Computed values

## 4H-SiC, tantalum incorporated on the carbon sublattice (Ta_C), 4H, C(k) site, q = +3, off-center Ta (vacancy-interstitial-like), no phonon-carrier scattering, orientational average
HSE06 (partly with r2SCAN force constants) + T-matrix and Boltzmann transport results
remark: the same calculation in r2SCAN missed its lab check on dopants that give free carriers; the defect's scattering is probably a little low; rough, as it's largely extrapolated to long waves; from a small supercell, whose images affect the defect strongly
kL (300 K, defect conc. 1e21 cm⁻³): 29.4 W/(m K)